DFT results

r2SCAN+rVV10 run on Br-adsorbed NiSi(010) (14.2 atoms/nm² on the bare surface, Pnma setting with b shortest), 1.13 nm² supercell (remark: a rebuilt layer, which a real surface needn't reach; from a provisional projection; the starting surface has a lower form) finished: mean ICOHP of the intact Ni–Si back bonds after modification, for surface Ni bonded to 1 added Br = -2.15 eV